Calculated properties

pseudomorphically strained Mg thin film on an adsorbate-free cubic TaN(100) substrate
functional: r²SCAN+rVV10
remark: this method missed its lab check on wetting; depends on the slab's thickness, as the crystal is unstable; includes a change of the substrate itself; a soft, vacancy-free slab, unlike the real crystal
energy cost per film atom of growing monolayer 1 from strain-free bulk metal (negative when wetting is favoured): -0.50 eV
formation energy per atom of monolayer 2 relative to the unstrained bulk metal: 0.23 eV
first-monolayer wetting energy per unit area relative to the bulk metal (negative = wetting): -0.84 J m-2
monolayer binding energy per adatom, relative to atoms in vacuum, for the first ML (> 0 if bound): 2.32 eV

SiH$_4$* → SiH$_3$* + H* step on an Ru(0001) slab with 3.1 Me-amd per nm² already adsorbed, 1.59 nm² cell, Me-amd: N,N'-dimethylacetamidinate
functional: r²SCAN+rVV10//rev-vdW-DF2
remark: the same calculation in rev-vdW-DF2 missed its lab check on clean surfaces' barriers; any barrier to entering the layer is left out
transition-state energy referenced to the vapour-phase reactant: -2.29 eV

amorphous gallium-zinc oxide (1:5 Ga:Zn), O atom (bonded to 4 Zn; 2.37 Å from the defect) at interstitial H (charge +1; as a hydroxyl; nearest metals Zn at 2.3 Å, Zn at 2.3 Å, Zn at 2.5 Å, Zn at 2.6 Å and Zn at 2.6 Å)
functional: HSE06 on r²SCAN geometries
remark: such values missed their lab check; a learned potential made the glass
electric quadrupole coupling constant C_Q of the O-17 nucleus: 2.94 MHz

dissociative electron attachment to gas-phase Co(OAc)$_3$ forming OAc⁻ and Co(OAc)$_2$
functional: B2GP-PLYP-D3(BJ)//ωB97X-D3(BJ)
remark: not checked against measurements
thermodynamic threshold (T = 0 K): -1.32 eV

rutile GeO2 in P42/mnm, Au on Ge's site, charge 0, spin 1/2, about C2h symmetry, nucleus: O with 3 Ge at 1.87 to 1.90 Å, 4.47 Å from the atom with the most spin, mean of 4 alike
functional: r²SCAN on HSE06 geometries
remark: in a test radical the isotropic part was over 25% off the all-electron value
a$_{iso}$(¹⁷O): -3.33 MHz
electron–nuclear dipolar coupling constant T for ¹⁷O (A∥ = A$_{iso}$ + 2T): -1.83 MHz

alpha-quartz SiO$_2$, P$_{Si}$-Sn$_{Si}$ pair, charge 0, spin 1/2, about C1 symmetry, nucleus: O with 1 Si at 1.59 Å and 1 Sn at 1.97 Å, 1.97 Å from the atom with the most spin
functional: r²SCAN on HSE06 geometries
¹⁷O quadrupolar coupling constant C$_Q$: -5.13 MHz
spin density integrated over the atom's Voronoi cell: 0.029 electrons

O$_2$ on clean TiC(100), associative (non-dissociative) adsorption at 0.82 nm⁻²
functional: rev-vdW-DF2
remark: at best metastable, as a reacted form is lower in r2SCAN+rVV10
shortest adsorbate–surface O–Ti distance: 1.96 Å

aqueous oxidation of the Si-P bond of Si(OH)3-PH2 (a cluster model of phosphorus-doped silicon) by HO2⁻, 3 additional explicit water molecules, 1 M etchant, stepwise oxidation
functional: PBE0-D3(BJ)/SMD//B3LYP-D4
remark: this method missed its lab check
overall free-energy barrier ΔG‡ (25 °C, largest climb from the reactants or any earlier minimum): 49.5 kJ/mol
per-bond log10 TST rate (rate in s⁻¹) for 1 M etchant at T = 25 °C: 4.1

Si$_4$O$_5$N$_2$ glass, reaction Si-N + H2 → Si-H + H-N of one molecule with one Si-N bond, at one 1.74 Å bond picked as typical, with the attacked Si bonded to 2 O and 2 N, and the leaving N to 3 Si at angles of 115° and 126° to the bond, before the molecule comes
functional: r²SCAN+rVV10
remark: a learned potential made the glass
q$_{Bader}$(attacked Si): 3.20 e
Bader charge q(N) of the leaving atom: -2.33 e

Ge(111) surface with each topmost Ge atom bonded to one H atom, etch step Cl2(g) → Cl (on a further Ge) + Cl (on a further Ge), with the surface's Ge-Ge and Ge-Ge parted, and Ge-H formed (the first reaction of Cl2 near the Ge-Ge back bond of (*Ge)2GeCl2; once the site has reacted with 1 HCl), cell area 1.25 nm²
functional: r²SCAN+rVV10
remark: this method missed its lab check on barriers; a lower path may exist; another bond may react more easily
forward barrier from the adsorbed state: 0.58 eV
transition-state energy relative to the separated reactants: 0.27 eV
energy barrier for the reverse reaction: 1.25 eV
overall reaction barrier, taken as the greatest climb from any state to one after it: 0.58 eV

amorphous 2:1:2 indium-gallium-zinc oxide, O atom (bonded to 1 In, 1 Ga and 2 Zn; 2.48 Å from the defect) at an O vacancy holding one H (charge +1; as H on metal; the missing O was bonded to 1 Ga and 3 Zn; nearest metals Zn at 2.0 Å, Zn at 2.2 Å, Ga at 2.3 Å, Zn at 2.7 Å and Zn at 3.3 Å)
functional: r2SCAN
remark: such values missed their lab check; a learned potential made the glass
electric quadrupole coupling constant C_Q of the O-17 nucleus: 3.21 MHz
EFG asymmetry parameter η: 0.78

CHC(O)CHCC on the mixed aluminum/ruthenium-terminated RuAl (110) surface
functional: optB88-vdW//rev-vdW-DF2
remark: the same calculation in rev-vdW-DF2 missed its lab check
E$_{form}$ (ref. CH$_4$(g), H$_2$O(g), H$_2$(g)): 6.10 eV

W on Ga's site with added H near the interface of amorphous Al2O3 on β-Ga2O3(-201), 0.3 Å into the β-Ga2O3 from interface 1
functional: HISS
remark: one site in one model; shallow levels aren't counted; the passivant doesn't stay bonded at the defect
stable charge with the Fermi level at the VBM of β-Ga$_2$O$_3$: 4 e
equilibrium charge state for E$_F$ at E$_C$ of β-Ga$_2$O$_3$: 0.00 e

ZrO$_2$($\bar{1}$11) (monoclinic, hydroxylated, bridging OH at 4.5 nm⁻²), Hf atom (in C16H41HfN4; bonded to 4 N, and to O of the surface) of reacted Hf(NEt2)4 (turned into C16H41HfN4 (with H from the slab, on O)), θ = 0.56 nm⁻²
functional: HSE06 ΔSCF on r²SCAN+rVV10 geometries
remark: not checked against measurements; other products may be lower; less sure for a transition metal in a compound
core-level Hf 4f7/2 binding-energy shift (relative to Hf bonded to 4 N in gaseous Hf(NEt2)4): 0.02 eV

zinc-blende GaAs in No. 216, Se$_{As}$-V$_{As}$ pair, total magnetic moment 0 μB for q = 0 and 1 μB for q = -1
functional: r2SCAN
remark: one charge is never the lowest (negative U); the same atoms are lower as another defect; it has rearranged away from the named sites; from an extrapolated curve; such values missed their lab check
relaxation energy in charge state 0, from the equilibrium geometry of charge state -1: 0.27 eV

zircon-type ZrSiO$_4$, C$_{Si}$ center
functional: DD-RSH-CAM
300 K emission peak width (FWHM) for capture of a CBM electron by the +1 charge state: 0.78 eV

hexagonal GaN, Re$_{Ga}$ center, defect conc. 1E20/cm3, q = +2, 2 unpaired e⁻, excl. free-carrier scattering
functional: HSE06 (partly with r²SCAN force constants) + T-matrix and Boltzmann transport
remark: the same calculation in r2SCAN missed its lab check on dopants that give free carriers; the defect's scattering is probably a little low; leaves out scattering by the defect's spin or reorientation; from a small supercell, whose images affect the defect strongly
mean phonon-defect scattering rate τ⁻¹ at 1 THz from the force-constant perturbation V$_K$ alone: 0.042 ns⁻¹
mean phonon-defect scattering rate τ⁻¹ at 1.5 THz from the force-constant perturbation V$_K$ alone: 0.22 ns⁻¹
mean phonon-defect scattering rate τ⁻¹ at 2 THz from the force-constant perturbation V$_K$ alone: 0.74 ns⁻¹
mean phonon-defect scattering rate τ⁻¹ at 3 THz from the force-constant perturbation V$_K$ alone: 4.6 ns⁻¹
mean phonon-defect scattering rate τ⁻¹ at 4 THz from the force-constant perturbation V$_K$ alone: 36 ns⁻¹
mean phonon-defect scattering rate τ⁻¹ at 6 THz from the force-constant perturbation V$_K$ alone: 43 ns⁻¹

gaseous SnCl4(NMe3), name: tetrachloro(trimethylamine)tin
functional: binary-encounter-Bethe (BEB) theory on G0W0 levels//ωB97X-D3(BJ)
remark: not checked against measurements
total electron-impact ionization cross section at 100 eV: 27.2 Å²
total electron-impact ionization cross section at 200 eV: 21.0 Å²
total electron-impact ionization cross section at 500 eV: 12.1 Å²
total electron-impact ionization cross section at 1000 eV: 7.23 Å²

gaseous Hf(OMe)4(NMe3), name: tetramethoxo(trimethylamine)hafnium
functional: binary-encounter-Bethe (BEB) theory on Hartree-Fock orbitals with an ωB97M-V threshold
remark: not checked against measurements
total electron-impact ionization cross section at 10 eV: 0.244 Å²
total electron-impact ionization cross section at 12 eV: 1.07 Å²
total electron-impact ionization cross section at 15 eV: 3.47 Å²
total electron-impact ionization cross section at 20 eV: 9.72 Å²
total electron-impact ionization cross section at 30 eV: 20.0 Å²
total electron-impact ionization cross section at 50 eV: 29.2 Å²

SiC in No. 216, Ta_Si at the C core of the 30° Shockley partial dislocation, Burgers vector 1/6⟨112⟩, line along ⟨110⟩, glide plane (111), core structure: glide set, with its core atoms paired along the line, one defect per 12.3 Å of line
functional: r2SCAN
remark: this method missed its lab check in Si
defect–dislocation interaction energy at defect charge q = +1, with attraction counted as positive: 0.93 eV

electron-impact ion-pair formation from gas-phase InCl$_2$(NC$_4$H$_8$) yielding InCl$_2$⁻ and rearranged NC$_4$H$_8$⁺, ligand: pyrrolidino
functional: CCSD(T)//ωB97X-D3(BJ)
remark: not checked against measurements
thermodynamic threshold (T = 0 K): 4.32 eV

rhodium thermal ALD on the Rh(100) surface by alternating Rh(acac)(CO)$_2$ and CH$_3$OH pulses, doses: 10 Pa for 2 s then 100 Pa for 10 s, with 5 s purges, acac: acetylacetonate
functional: a mean-field microkinetic model on RPBE//rev-vdW-DF2 (worse than guessing on published processes)
remark: this model missed its lab check; the model has no sink for the precursor's carbon, so any that stays limits growth; saturation is unsure, as dense layers rebuild the surface; no growth of Rh, with solid C favoured; that may be false, as this functional puts deposition too far uphill
net growth per cycle of rhodium at a deposition temperature of 100 °C: 0.00 atoms/nm²
net growth per cycle of rhodium at a deposition temperature of 200 °C: 0.00 atoms/nm²
net growth per cycle of rhodium at a deposition temperature of 300 °C: 0.00 atoms/nm²
net growth per cycle of rhodium at a deposition temperature of 400 °C: 0.00 atoms/nm²

diffusion of the pair of substitutional O and a vacancy on N sites along the Σ7 (21-30) twin boundary in WC-type TaN
functional: r2SCAN
remark: not checked against measurements
migration barrier along [0001]: 3.96 eV
migration barrier along [4$\bar{5}$10]: 5.16 eV
lowest activation energy for migration along the boundary minus that in the bulk: -0.11 eV
migration barrier in the easiest direction minus the bulk's, plus the segregation energy: -4.50 eV

aqueous HO$_2$⁻ oxidizing the Si-Si bond of the silicon model cluster SiH$_3$-SiH$_3$, no further explicit waters, etchant at 1 mol/L, an alternative to the lowest path found, multistep oxidation
functional: ωB97M-V/SMD//B3LYP-D4
remark: this method missed its lab check; with so few waters the barrier may be far off
overall free-energy barrier ΔG‡ (25 °C, largest climb from the reactants or any earlier minimum): 32.8 kJ/mol

additional magnesium atom in the amorphous Ta$_3$N$_5$ matrix, q = +2, average of the lowest-energy sites of the cells
functional: r2SCAN
remark: this method missed its lab check; a learned potential made the glass
first-neighbour distance of the Mg atom: 2.13 Å

wurtzite AlN, S$_{N}$-Ti$_{Al}$ pair, charge +1, spin 1/2, about Cs symmetry, nucleus: Ti with 4 N at 1.91 to 2.38 Å and 1 S at 2.36 Å, part of the defect and with the most spin
functional: HSE06
remark: transition-metal guests' couplings missed their lab check; much of the isotropic part may be the PAW potential's error; the orbital term is left out, and may be large
A$_{iso}$(⁴⁷Ti): 38.5 MHz

bimolecular gas-phase exchange BHCl$_2$ + SiH$_4$ → BH$_2$Cl + SiH$_3$Cl
functional: CCSD(T)//ωB97X-D3(BJ)
remark: not checked against measurements
ΔH$_r$(T = 298 K): 2.6 kJ/mol

clean Au(111) single-crystal surface, ordered monolayer of the carboxylic acid C8H8O2 (R-COOH → RCOO* + ½ H2, R = benzyl), 2-molecule cell, 4.58 molecules/nm²
functional: r²SCAN+rVV10 on rev-vdW-DF2 geometries
remark: not checked against measurements; without the herringbone reconstruction
grafting energy per molecule from the vapour onto the ungrafted surface (favourable when negative): -0.22 eV
φ (uncoated substrate): 5.29 eV

slab of Si$_{0.5}$Ge$_{0.5}$(100) with OH and H bonded to the Si and Ge atoms of each dimer, respectively, on alternating sides of the row, etch step (*Ge)2(*GeH)Si(OH) + H2O(g) → (*Ge)2Si(OH)2 + *GeH2 (H2O breaking the Si-Ge dimer bond), 1.22 nm² slab cell, reaction at the Si with starting bonds of 1.66 Å to O and 2.39, 2.39 and 2.46 Å to Ge, of which the 2.46 Å one is cleaved
functional: HSE06-D3(BJ)//r²SCAN+rVV10
remark: its k-points omit Γ, so the gap may be too wide; one random arrangement of the alloy
computed HOMO–LUMO gap of the thin slab before the step, including surface states: 1.89 eV
slab valence band maximum (VBM) including surface states, relative to vacuum, before reaction: -4.99 eV
pre-reaction lowest unoccupied energy level of the slab with respect to vacuum: -3.10 eV
computed thin-slab band gap including surface states at the transition state: 1.90 eV
computed HOMO–LUMO gap of the thin slab with the reaction products adsorbed, including surface states: 1.91 eV

oxidative addition reaction Pt(CH$_3$)$_2$(CO)$_2$ + Cl$_2$ → Pt(CH$_3$)$_2$Cl$_2$(CO)$_2$ in the gas phase
functional: ωB97M-V on a saddle from the learned potential OrbMol-v2
remark: not checked against measurements; DFT didn't confirm this saddle
electronic energy of the singlet transition state relative to the separated reactants: 128.6 kJ/mol

additional iridium atom in the amorphous LaAlO$_3$ matrix, q = -1, average of the lowest-energy sites of the cells
functional: r2SCAN
remark: this method missed its lab check; a learned potential made the glass
first-neighbour distance of the Ir atom: 2.03 Å

C in No. 227, W$_{C}$ center, charge -1, spin 1/2, about D2d symmetry, nucleus: C with 4 C at 1.50 to 1.56 Å, 2.6 Å from the atom with the most spin, mean of 8 alike
functional: r²SCAN on HSE06 geometries
remark: in a test radical the isotropic part was over 25% off the all-electron value
isotropic ¹³C hyperfine coupling constant: 11.4 MHz
¹³C anisotropic hyperfine parameter b (A∥ = a + 2b): 1.35 MHz